Task: estimate the HSE06 ΔSCF on r²SCAN+rVV10 geometries result for a C atom (in C11H10Co2O5; bonded to O and Co; one of 4 alike) of the adsorbed product of the step CCTBA → CO* + C11H10Co2O5* (CCTBA dissociates at its Co-C bond) on bare monoclinic HfO2(-111) (coverage 0.76 per nm²) (remark: not checked against measurements; the product may have lower forms; less sure, as electrons probably drifted into a level that the hole pulls down).
Answer: core-level C 1s binding-energy shift (relative to C bonded to O and Co in gaseous CCTBA, a mean over 6 such atoms) -0.64 eV

Task: estimate the r²SCAN ΔSCF on r²SCAN+rVV10 geometries result for a C atom (in CH3; bonded to 3 H, and to C of the surface) of reacted GaMe3 (split into C2H6Ga (on O) and C2H6 (with CH3 from the slab, with no bond to the surface)) on OCH3-terminated α-cristobalite SiO2(101) (4.9 OCH3/nm²) (coverage 0.61 per nm²) (remark: not checked against measurements; other products may be lower).
Answer: ΔBE(C 1s) vs. C bonded to 3 H and Ga in GaMe3(g) -0.20 eV, ΔEIS(C 1s) vs. C bonded to 3 H and Ga in gaseous GaMe3 0.04 eV and ΔEFS(C 1s) vs. C(3 H, Ga) in GaMe3(g) -0.24 eV